Simulation summary

orthorhombic NGO, (001)-oriented surface
functional: DFT-r2SCAN
surface energy: 1.51 J/m^2

Ge$_{4}$MgS$_{2}$ (#10)
functional: HSE06+D3
net spin moment: 0.00 μ_B/atom

Ca3Al2TiSi3O13F2 (P-1)
functional: r²SCAN with independent particles and HSE06's gap, at long wavelengths
long-wavelength birefringence in the independent-particle approximation: 0.056
n(0) (IPA): 1.74

GePbTe$_{2}$ (#160)
functional: r²SCAN+rVV10
ρ: 7.28 g/cc
energy above the convex hull of competing phases: 45 meV/atom
cohesive energy of the solid: 3.26 eV/atom